Crystal	Space group	Case	Method	Remark	Result
potassium chloride	-	(001) film, approximately 12 Å thick, with Na on the outermost K sites	PBEsol	-	electron affinity χ 2.16 eV
rock-salt TaC	Fm-3m	neutral Ta vacancy, 32-atom cell, Ta-rich	r2SCAN	-	defect formation energy 3.89 eV
AlGaNP	#25	neutral gallium-on-phosphorus antisite defect, 32-atom host supercell, chemical potentials taken from the elemental phases	PBEsol	-	defect formation energy 2.27 eV
hexagonal close-packed osmium	-	substitutional cobalt, 1 out of 36	PBE	-	density of states within about 0.4 eV of the Fermi energy 0.634 states/eV per atom
Pt2CdSn	P-6m2	neutral Sn interstitial, 32-atom cell	LAK	-	density of states within about 0.4 eV of the Fermi energy 0.337 states/eV per atom
hafnium tin oxide (HfSnO$_4$)	#65	(100) facet, film 10.2 angstroms in thickness	MACE-MPA-0 (machine-learned potential)	-	specific surface energy 0.95 J m-2
Pd2SiGe	Pmc21	Al substituting for Si, 1 in 8	PET-OMat-S (machine-learned potential)	-	substitution energy E$_{sub}$ -0.70 eV
In5Sb4Bi	R3m	(11-20) surface, 9.3 Å film	SevenNet-l3i5 (machine-learned potential)	-	specific surface energy 0.26 J m-2
ordered W$_{0.5}$Mo$_{0.5}$N	#194	-	PBEsol	-	density of states within about 0.4 eV of the Fermi energy 0.401 states/eV per atom
ordered In$_{0.5}$Ga$_{0.5}$Te	#186	sheet, 3-layer stack	r²SCAN+D3(BJ)-ATM	-	computed minimum vertical band gap 1.062 eV
ScGe$_2$NbO$_8$	#119	-	MACE-MPA-0+D3(BJ) (machine-learned potential)	-	G$_{VRH}$ 72.13 GPa; Young's modulus E in the Hill approximation 193.3 GPa; C11 334.3 GPa; C12 86.74 GPa; C13 140.5 GPa; C33 437.6 GPa
Ti2AgCu	P4mm	(110) surface, 8.9 Å film	PBEsol	-	average distance from each atom to its closest neighbor 2.595 Å; slab thickness between the outermost nuclei 6.740 Å; minimum nearest-neighbour distance 2.482 Å
titanium tantalum nitride (TiTaN$_2$)	#164	-	PBE	-	density of states within about 0.2 eV of the Fermi energy 0.563 states/eV per atom; average Fermi velocity 3.471 10⁵ m/s
ordered Sn$_{0.0625}$Si$_{0.4375}$Ge$_{0.5}$	#119	-	HSEsol	-	computed widest band gap in the vicinity of the Fermi level 0.913 eV; computed electronic gap between occupied and empty levels 0.913 eV
Zn$_2$MgBa$_3$B$_3$O$_9$F$_3$	#146	-	rSCAN	doubtful: it includes the strain energy of another functional's geometry	enthalpy of mixing ΔH$_{mix}$ from the P$\bar{6}$ end members BaZnBO$_3$F and BaMgBO$_3$F -1.234 meV per atom
Pt$_3$Se$_4$Te$_2$	#156	-	r2SCAN	-	density of states within about 0.2 eV of the Fermi energy 0.294 states/eV per atom